RhInCl$_6$ [C2] was studied in r2SCAN+rVV10, where its mean Bader charge (In) equals 1.71 e, its mean Bader charge (Rh) equals 1.02 e and its mean Bader charge (Cl) equals -0.46 e.
Within r2SCAN, K2BO2(OH) [Pnma] is found to have a nearest neighbours (H–O) of 1.01 Å, a nearest neighbours (B–O) of 1.35 Å and a nearest neighbours (K–O) of 2.59 Å.
Within r2SCAN+rVV10, LaBaSe$_2$ [R$\bar{3}$m] is found to have an electrons per atom (filled shells, Ba 5p) of 6.0, a band centre from the Fermi level (filled shells, Ba 5p) of -14.36 eV, an electrons per atom (filled shells, La 5d) of 2.1, an electrons per atom (filled shells, La 4f) of 0.2, a band centre from the Fermi level (filled shells, La 4f) of -2.81 eV and an electrons per atom (filled shells, Se 4p) of 4.9.
Within r2SCAN, Rh$_3$Co$_3$Ta$_2$ [Pmmm] is found to have a formation energy of -0.4 eV/atom.
Within r2SCAN, Sn$_2$Rh$_9$Ta [P4/mmm] is found to have an interband ε2 (3 eV) of 21 and an interband ε2 (5 eV) of 8.0.
Ga$_3$Bi$_5$Cl$_{12}$ [R$\bar{3}$c] was studied in r2SCAN+rVV10, where its mean Bader basin volume (Bi) equals 34.0 Å³, its mean Bader basin volume (Ga) equals 10.5 Å³ and its mean Bader basin volume (Cl) equals 31.4 Å³.
Within r2SCAN+rVV10, BiAlSe2 [C2/c] is found to have an electrons per atom (filled shells, Bi 6s) of 1.9, a band centre from the Fermi level (filled shells, Bi 6s) of -10.82 eV, an electrons per atom (filled shells, Bi 6p) of 2.8, a band centre from the Fermi level (filled shells, Bi 6p) of -2.76 eV, an electrons per atom (filled shells, Al 3p) of 1.8 and an electrons per atom (filled shells, Se 4p) of 4.6.
Within r2SCAN, Sc6Ge5 [Ibam] is found to have a mean Bader charge (Sc) of 1.50 e and a mean Bader charge (Ge) of -1.80 e.
Within r2SCAN, Zn$_5$PdBa$_2$ [Cmcm] is found to have a mean Bader charge (Ba) of 1.19 e, a mean Bader charge (Pd) of -1.02 e and a mean Bader charge (Zn) of -0.27 e.
Within r2SCAN+rVV10, potassium calcium bromide [Pnma] is found to have a shear modulus of 10.4 GPa, a Young's modulus of 27.0 GPa, a Poisson ratio of 0.29, a density of 3.27 g/cm³, a hydrostatic bulk modulus of 21.1 GPa and a universal anisotropy index of 0.65.
Within r2SCAN, Sr2Zn3In4Ga [P-4m2] is found to have a field gradient Vzz (Sr) of 2.24 ×10²¹ V/m², a field gradient's asymmetry (Sr) of 0.51, a quadrupole coupling size (Sr) of 16.5 MHz, a highest NQR line (Sr) of 2.70 MHz, a field gradient Vzz (Ga) of -4.41 ×10²¹ V/m² and a field gradient's asymmetry (Ga) of 0.00.
Within r2SCAN, Nb4GaSi [P4/mcc] (remark: metallic, and in good metals electrons carry most of the heat) is found to have a bulk over shear modulus of 1.73, a longitudinal sound speed of 6.53 km/s, a transverse sound speed of 3.73 km/s, a mean sound speed of 4.15 km/s, a Debye temperature of 483 K and a minimum lattice thermal conductivity of 1.2 W/(m K).
Within r2SCAN+U, PuRb$_2$CsF$_6$ [P2$_1$/c] is found to have a field gradient Vzz (Cs) of -10.1 ×10²¹ V/m², a field gradient's asymmetry (Cs) of 0.17, a quadrupole coupling size (Cs) of 0.840 MHz, a highest NQR line (Cs) of 0.179 MHz, a field gradient Vzz (Rb) of -3.85 ×10²¹ V/m² and a field gradient's asymmetry (Rb) of 0.96.
Within r2SCAN, Cs$_2$NaMnC$_6$N$_6$ [P2$_1$/c] is found to have a net magnetic moment of 0.1 μB/atom.
Within r2SCAN+rVV10, C4H12N2O9SU [C2/m] is found to have an electrons per atom (filled shells, N 2p) of 2.1, a band centre from the valence band top (filled shells, N 2p) of -6.09 eV, an electrons per atom (filled shells, H 1s) of 0.6, a band centre from the valence band top (filled shells, H 1s) of -3.95 eV, an electrons per atom (filled shells, U 6d) of 1.7 and a band centre from the valence band top (filled shells, U 6d) of -3.49 eV.
Tl2Pt5S6 [P21/c] was studied in r2SCAN, where its elastic constant (C44) equals 14.3 GPa, its elastic constant (C55) equals 19.3 GPa, its elastic constant (C66) equals 40.1 GPa, its elastic constant (C15) equals 5.0 GPa, its elastic constant (C25) equals 6.4 GPa and its elastic constant (C35) equals -7.1 GPa.